Calculations on a FePdP(100) slab (P4/nmm, #129) (5.4 Å film) with PBEsol+DMFT yield a highest long-lived on-site d-electron moment in the paramagnetic (PM) phase of 1.665 μ_B, a largest unscreened (instantaneous) d-shell local moment of 2.256 μ_B and an effective mass enhancement of 3.102.

Calculations on a Sb substitutional on Se in TeOSe (P2₁/m, #11) (1 in 8) with rVV10 yield a total magnetization of the cell of 1 μ_B and a largest local magnetic moment (spin contribution) of 0.341 μ_B.

With HSE03, we obtain for a (100) surface slab of iridium monoboride (about 8 Å thick, with Pt for the outermost Ir) a calculated bandgap energy of 0.00 eV.

With Stillinger-Weber (force field), we obtain for Cd₄HgS₂Te₂Se (Cm, #8) an average volume per atom of 28.8 A^3/atom.

With r2SCAN+rVV10, we obtain for W₅Ir₄Ni (P4/mmm, #123) an average volume per atom of 14.4 A^3/atom.

Calculations on Mg₆SSe₅ (C2/m, #12) with PBEsol yield an average volume per atom of 19.8 A^3/atom.

With AM05, we obtain for a CsKPdH₄(100) slab (I4̄m2, #119) (15.2 Å film) (remark: doubtful: it includes the strain energy of another functional's geometry) a surface energy γ of 0.15 J m-2.

Calculations on Ca₃CoRhO₆ (R3̄c, #167) with r2SCAN (remark: doubtful: the run may have ended in a false, metastable or unconverged electronic or spin state) yield an electronic density of states near the Fermi level (within about 0.4 eV) of 0.402 states/eV per atom and a spin polarisation near the Fermi level of -79.90 %.

With r2SCAN, we obtain for Zr₄C₃O (Cmmm, #65) an electronic density of states near the Fermi level (within about 0.4 eV) of 0.246 states/eV per atom, a modulus of rigidity (Hill average) of 163.9 GPa, an E_Hill of 396.1 GPa, a Poisson's ratio (Hill) of 0.209, a polycrystalline longitudinal sound velocity of 8.124 km s⁻¹ and a polycrystalline shear wave velocity of 4.930 km s⁻¹.

With PBEsol, we obtain for SrAuAl₆ (P4/mmm, #123) a calculated bandgap energy of 0.00 eV.

With PBEsol, we obtain for SrMoF₆ (R3̄, #148) a unit-cell parameter a of 6.145 Å and a cell length c of 15.06 Å.

With r2SCAN, we obtain for a neutral Fe-on-Pt antisite in Fe3Co4Pt (I4/mmm) (32-atom cell, from the pure elements) a formation energy of -0.25 eV.